First-principles data

O2/Ir(111) adsorption system; detailed balance with unit sticking on optB88-vdW//rev-vdW-DF2 (remark: the same calculation in rev-vdW-DF2 missed its lab check on binding energies); log10 k_des (s⁻¹) at 200 °C: 0.2; log10 k_des (s⁻¹) at 300 °C: 3.0; log10 k_des (s⁻¹) at 400 °C: 5.0
Al(MeCp)(CH3)2 adsorbed on Al/Sc-terminated Al3Sc(111); detailed balance with unit sticking on rev-vdW-DF2 (remark: this method missed its lab check on binding energies; some starts fell apart, so it may be short-lived); log10 k_des (s⁻¹) at 200 °C: 2.8; log10 k_des (s⁻¹) at 300 °C: 5.6; log10 k_des (s⁻¹) at 400 °C: 7.5